Computed values

compound  system  functional  remark  result
CH3CHCH2(ads) on Al3Sc(111) with Al/Sc termination  -  detailed balance with unit sticking on r2SCAN+rVV10//rev-vdW-DF2  the same calculation in rev-vdW-DF2 missed its lab check on binding energies  log10 of the desorption rate constant in s⁻¹ (200 °C) 7.4; log10 of the desorption rate constant in s⁻¹ (300 °C) 9.2; log10 of the desorption rate constant in s⁻¹ (400 °C) 10.4
interstitial H in amorphous In-Ga-Zn-O with an In:Ga:Zn atomic ratio of 2:1:1  charge -1, with H bonded to Zn at 1.64 Å, In at 1.98 Å, In at 2.44 Å, and 2.54 Å from the nearest O  r²SCAN  a learned potential made the glass; this method's wavenumbers just missed their lab check  highest harmonic wavenumber of H 1560 cm-1; Bader charge of H -0.45 e
non-crystalline InGaZnO4 formed by cooling at 3 kelvin per picosecond  O atom (bonded to 1 In, 1 Ga and 1 Zn; 3.51 Å from the defect) at interstitial H (charge -1; as a hydroxyl; nearest metals Ga at 2.6 Å, Ga at 2.6 Å, Zn at 3.1 Å, Zn at 3.1 Å and Zn at 3.2 Å)  HSE06 on r2SCAN geometries  such values missed their lab check; a learned potential made the glass; metals trap two of the electrons, and in HSE06 such forms are almost never as stable as charge +1; includes a lasting rearrangement of the glass  quadrupole coupling C_Q of ¹⁷O -2.33 MHz
LaYO3 (perovskite)  stress-free, space group Pnma, pseudocubic axes a ≤ b ≤ c  GGA-PBEsol  -  lattice constant a 4.202 Å; lattice constant b 4.202 Å; lattice constant c 4.235 Å; volume per formula unit 74.71 Å³
gas-phase dissociative electron attachment e⁻ + SiHEt → SiH + C2H5⁻  -  ωB97M-V//ωB97X-D3(BJ)  not checked against measurements  thermochemical threshold energy at 0 K 3.25 eV
H loss from SiH2N(C(CH3)(NCH(CH3)2))(CH(CH3)2)* on Co(0001) to give SiHN(C(CH3)(NCH(CH3)2))(CH(CH3)2)* and H*  -  RPBE//rev-vdW-DF2  not checked against measurements  reaction energy (each species adsorbed separately) -0.62 eV
gas-phase dissociative ionization e⁻ + PMe2(iPr) → PMe2⁺ + iPr + 2 e⁻  -  r2SCAN-D4//ωB97X-D3(BJ)  not checked against measurements  thermochemical threshold energy at 0 K 10.60 eV
surface step TaBr2* + H* ⟶ TaBr* + HBr* on TaSi2(10-12) terminated by Si  -  rev-vdW-DF2  this method missed its lab check  activation barrier from the separately adsorbed reactants 1.55 eV